- Ni3Si in Pm-3m, Cr substituting for Si, 1 in 8: PET-OMat-S (machine-learned potential) substitution energy 1.9 eV
- YPt3As (100) in #107, 8.0 Å film: MS-B86bl density of states within about 0.2 eV of the Fermi level 0.623 states/eV per atom
- Ca2MgCoRh in #15: optB88-vdW+SOC calculated band gap 0.0 eV
- fluorite-type CoSi2, Ti_Co center, 1 in 8: HSEsol density of states within about 0.4 eV of the Fermi level 0.203 states/eV per atom
- Pd4CuAl3 (110) in #123, 8.6 Å film: DFT-r2SCAN work function 4.7 eV
- LaCoSb2 (101) in #129, 4.0 Å film: DFT-r2SCAN mean distance to the nearest neighbour 2.673 Å, distance between the film's outermost nuclei 3.641 Å, shortest distance between two atoms 2.495 Å
- Sc2PTe2 in #166, 2D form, 3 layers: r²SCAN+SOC density of states within about 0.2 eV of the Fermi level 0.464 states/eV per atom
- Ca3PtAl3Sn2, (10-10) slab, about 12 Å thick (on the ordered crystal's own axes), with Mg for the outermost Ca: DFT-HSE06 (remark: doubtful) work function 4.3 eV
- ordered Mg0.5Zn0.5Sc (110) in #99, 8.9 Å film: HSEsol (remark: doubtful: it includes the strain energy of another functional's geometry) surface energy 1.1 J/m²
- Fe2CoPt in #119: r²SCAN+rVV10 density of states within about 0.4 eV of the Fermi level 0.741 states/eV per atom, spin polarisation near the Fermi level -64.73 %, largest spin moment on one atom 3.120 μB
- Ba2Al in #12: DFT-PBEsol formation energy -0.1 eV per atom
- K2NaIrCl6 in #87, S_Cl center (2-fold site), 1 in 18: ωB97X (remark: doubtful: the run may have ended in a false, metastable or unconverged electronic or spin state) calculated widest gap near the Fermi level 2.663 eV, calculated gap between filled and empty levels 0.000 eV